Calculated properties

## α-cristobalite SiO2(101) with 4.9 single silanols per nm², C atom (in CH3O3S; bonded to 3 H and S) of the adsorbed product of the step OH* + MeSO3H → O3SMe* + H2O, coverage 0.61 per nm²
PBEsol ΔSCF on r2SCAN+rVV10 geometries results
remark: its lab check passed, but had no case like this; the product may have lower forms
core-level C 1s binding energy (from the vacuum level of the adsorbate-free surface, calibrated to one measured line): 291.72 eV